1. interstitial hydrogen in amorphous gallium tin zinc oxide (Ga:Sn:Zn = 1:2:4): DD-PBE0 (remark: a learned potential made the glass; not checked against measurements; leaves out levels buried in the valence band) SD of the filled KS defect eigenvalue over sites, q = -1, OH plus trapped electron pair 0.25 eV
2. interstitial hydrogen in amorphous indium tin zinc oxide (In:Sn:Zn = 4:1:1): r2SCAN (remark: a learned potential made the glass; not checked against measurements; leaves out levels buried in the valence band; some of its traps are shallow in r2SCAN, and may ionise in a larger cell) SD of the filled KS defect eigenvalue over sites, q = -1, OH plus trapped electron pair 0.34 eV